Computed values

3C-silicon carbide, F atom occupying a C lattice site, 3C polytype, charge +2, spin 1/2, about C3v symmetry, nucleus: C with 4 Si at 1.88 to 1.89 Å, 3.57 Å from the atom with the most spin, mean of 3 alike
functional: HSE
remark: probably depends on the cell's size
¹³C hyperfine A-tensor eigenvalue closest to zero: 9.96 MHz
¹³C hyperfine principal value A$_2$ (intermediate in magnitude): 10.0 MHz
largest-magnitude principal value of the ¹³C hyperfine tensor: 10.2 MHz
core-polarization correction to the ¹³C Fermi-contact hyperfine coupling: 0.34 MHz